1. monoclinic BiZnO₂F (space group P2₁/m): r2SCAN+rVV10 average volume per atom 14 Å³/atom